First-principles data

crystal & space group & case & functional & remark & result & expt. \\
\hline
GeScSbTe$_{4}$ & I$\bar{4}$m2 & - & PET-OMat-S (machine-learned potential) & - & lowest Γ-point phonon frequency excluding acoustic modes (imaginary reported as negative) -105.6 cm-1 & - \\
B2 RuAl & Pm-3m & -1% biaxial strain in the (111) plane & rev-vdW-DF2 & - & lowest Γ-point phonon frequency excluding acoustic modes (imaginary reported as negative) 299.0 cm-1 & - \\
FePtNi$_{6}$ intermetallic & P4/mmm & - & MACE-MPA-0 (machine-learned potential) & - & lowest Γ-point phonon frequency excluding acoustic modes (imaginary reported as negative) 115.4 cm-1 & - \\
InTlSSe & P4/mmm & - & PET-OMAD-S (machine-learned potential) & - & lowest Γ-point phonon frequency excluding acoustic modes (imaginary reported as negative) 33.74 cm-1 & - \\
1T-TiSe2 & P-3m1 & at 3 GPa & GFN1-xTB (tight binding) & doubtful: it relaxed to a cell whose proportions differ from the given one's by over 8% & lowest Γ-point phonon frequency excluding acoustic modes (imaginary reported as negative) 132.4 cm-1 & - \\
nickel monosilicide & P4/mmm & - & DFT-PBEsol & - & lowest Γ-point phonon frequency excluding acoustic modes (imaginary reported as negative) 192.8 cm-1 & - \\
HfNbCr$_{2}$Mo$_{4}$ intermetallic & P4/mmm & - & SevenNet-0 (machine-learned potential) & - & lowest Γ-point phonon frequency excluding acoustic modes (imaginary reported as negative) 51.19 cm-1 & - \\
WMo$_{2}$ intermetallic & P$\bar{3}$m1 & ε$_{biax}$ = +1% in the (0001) plane & EAM (force field) & - & lowest Γ-point phonon frequency excluding acoustic modes (imaginary reported as negative) 155.0 cm-1 & - \\
potassium lutetium sulfide & R$\bar{3}$m & - & DFT-PBE & - & lowest Γ-point phonon frequency excluding acoustic modes (imaginary reported as negative) 93.87 cm-1; ε$_{∞}$ (isotropic average) 4.873; long-wavelength index of refraction (isotropic average) 2.208; optical birefringence (extraordinary minus ordinary) -0.294 & - \\
cubic perovskite lead titanate & - & - & DFT-PBEsol & - & lowest Γ-point phonon frequency excluding acoustic modes (imaginary reported as negative) -153.3 cm-1; ε$_{∞}$ (isotropic average) 8.598; long-wavelength index of refraction (isotropic average) 2.932; optical birefringence (extraordinary minus ordinary) 0.000 & PbTiO3 (P4mm): electronic permittivity = 6.25, refractive index = 2.668 (ceramic, at 633 nm) \\
InBPAs & R3m & - & PBE+D3(BJ) & - & lowest Γ-point phonon frequency excluding acoustic modes (imaginary reported as negative) 70.20 cm-1 & - \\
4H-germanium & P6$_{3}$/mmc & under biaxial strain of +2.4% in the (0001) plane, other dimensions fixed & PET-OMat-S (machine-learned potential) & - & lowest Γ-point phonon frequency excluding acoustic modes (imaginary reported as negative) 47.29 cm-1 & - \\
Fe$_{4}$Co$_{3}$Pd intermetallic & Im$\bar{3}$m & - & PET-OMat-S (machine-learned potential) & - & lowest Γ-point phonon frequency excluding acoustic modes (imaginary reported as negative) -40.18 cm-1 & - \\
ZrNbSi$_{2}$O$_{8}$ & P$\bar{4}$m2 & - & MACE-MPA-0 (machine-learned potential) & - & lowest Γ-point phonon frequency excluding acoustic modes (imaginary reported as negative) -180.1 cm-1 & - \\
nickel monophosphide & P6$_{3}$/mmc & cell parameters taken from NiAs & DFT-PBE & - & lowest Γ-point phonon frequency excluding acoustic modes (imaginary reported as negative) -55.76 cm-1 & - \\
gallium niobium carbide (GaNbC$_{2}$) & P6$_{3}$mc & - & PET-OMAD-S (machine-learned potential) & - & lowest Γ-point phonon frequency excluding acoustic modes (imaginary reported as negative) 73.93 cm-1 & - \\
tantalum pentoxide & Cmmm & external pressure of 7.5 GPa & PET-MAD-S 1.6 (machine-learned potential) & - & lowest Γ-point phonon frequency excluding acoustic modes (imaginary reported as negative) -58.51 cm-1 & - \\
antiperovskite SnCa$_{3}$O & Pm$\bar{3}$m & - & MACE-MPA-0+D3(BJ) (machine-learned potential) & - & lowest Γ-point phonon frequency excluding acoustic modes (imaginary reported as negative) 119.5 cm-1 & - \\
rock-salt silicon carbide & - & ε$_{biax}$ = +1% in the (001) plane & PET-MAD-S 1.6 (machine-learned potential) & - & lowest Γ-point phonon frequency excluding acoustic modes (imaginary reported as negative) 342.1 cm-1 & - \\
ordered AlP$_{0.4}$As$_{0.4}$Sb$_{0.2}$ & Imm2 & - & PET-MAD-S 1.6 (machine-learned potential) & - & lowest Γ-point phonon frequency excluding acoustic modes (imaginary reported as negative) 65.61 cm-1 & - \\
rutile tin dioxide & - & ε$_{biax}$ = -0.75% in the (110) plane & DFT (LDA) & - & lowest Γ-point phonon frequency excluding acoustic modes (imaginary reported as negative) -33.99 cm-1 & - \\
Co2PtNi2 & R3m & - & SevenNet-l3i5 (machine-learned potential) & - & lowest Γ-point phonon frequency excluding acoustic modes (imaginary reported as negative) 56.64 cm-1 & - \\
Cd3SSeTe & P3m1, trigonal & - & SevenNet-0 (machine-learned potential) & - & lowest Γ-point phonon frequency excluding acoustic modes (imaginary reported as negative) 29.07 cm-1 & - \\
CdBrI & - & two-dimensional (2D) nanosheet, strained +0.8% along both in-plane axes & WC & - & lowest Γ-point phonon frequency excluding acoustic modes (imaginary reported as negative) 66.63 cm-1 & - \\
Hf$_{3}$Si$_{3}$N$_{8}$ & Imm2 & - & DFT-PBE & - & lowest Γ-point phonon frequency excluding acoustic modes (imaginary reported as negative) -125.3 cm-1; ε$_{∞}$ (isotropic average) 7.331; long-wavelength index of refraction (isotropic average) 2.708 & - \\
magnesium ruthenium carbide (Mg$_{3}$RuC$_{4}$) & Immm & - & MACE-MPA-0 (machine-learned potential) & - & lowest Γ-point phonon frequency excluding acoustic modes (imaginary reported as negative) -64.85 cm-1 & - \\
ordered In$_{2.5}$Al$_{0.5}$NSb$_{2}$ & P3m1 & - & PET-OMAD-S (machine-learned potential) & - & lowest Γ-point phonon frequency excluding acoustic modes (imaginary reported as negative) -169.6 cm-1 & - \\
ZrSnS4 & P2/m & at 1 GPa & PBE+D3(BJ) & - & lowest Γ-point phonon frequency excluding acoustic modes (imaginary reported as negative) 43.39 cm-1 & - \\
strontium hafnium lead oxide (Sr$_{2}$HfPbO$_{6}$) & P4/mmm & - & DFT-PBEsol & - & lowest Γ-point phonon frequency excluding acoustic modes (imaginary reported as negative) -91.87 cm-1 & - \\
sodium thallium fluoride (NaTlF$_{4}$) & R$\bar{3}$m & - & DFT (LDA) & - & lowest Γ-point phonon frequency excluding acoustic modes (imaginary reported as negative) 105.6 cm-1 & - \\
ordered Ta$_{0.5}$Nb$_{0.5}$Sb & Pc & - & SevenNet-0+D3(BJ) (machine-learned potential) & - & lowest Γ-point phonon frequency excluding acoustic modes (imaginary reported as negative) 27.34 cm-1 & - \\
BaAuInAs2 & P3m1 & +1.5% uniaxial strain along [0001] & DFT-PBEsol & - & lowest Γ-point phonon frequency excluding acoustic modes (imaginary reported as negative) 38.84 cm-1 & - \\